{"formula": "wurtzite CdS", "sg": "P63mc, hexagonal", "case": "Cl_i center", "xc": "DD-RSH-CAM", "distance from the Cl atom to its nearest neighbour, S (charge +1) [Å]": 2.04, "distance from the Cl atom to its nearest neighbour, Cd (charge -1) [Å]": 2.64}
{"formula": "3R-MoS2", "sg": "R3m", "case": "interstitial Cl", "xc": "DD-RSH-CAM", "distance from the Cl atom to its nearest neighbour, S (charge +1) [Å]": 1.91, "distance from the Cl atom to its nearest neighbour, S (charge -1) [Å]": 2.50}